a free-standing (011) film of 8 cation layers cut from monoclinic (P21/c) ZrO2, at -3% biaxial strain, bare / one-shot HSE06 on r²SCAN+rVV10 orbitals and geometries (remark: not checked against measurements; the k-mesh can miss a band edge) / EA (bulk band edge, mean of both faces) 2.67 eV
unsupported 6-cation-layer Hf₀.₅Zr₀.₅O₂ (100) slab cleaved from the monoclinic P21/c phase, layered Hf/Zr ordering, 1 adsorbed NH₃ per face, 27 Å² surface cell / HSE06 on r²SCAN+rVV10 geometries (remark: not checked against measurements; sensitive to the arrangement of H; the k-mesh can miss a band edge) / EA (bulk band edge, mean of both faces) 1.18 eV
unsupported 6-cation-layer HfO₂ (100) slab cleaved from the monoclinic P21/c phase, 1 O replaced by 2 F apiece on each surface per 27 Å² cell / HSE06 on r²SCAN+rVV10 geometries (remark: not checked against measurements; the k-mesh can miss a band edge) / EA (bulk band edge, mean of both faces) 4.27 eV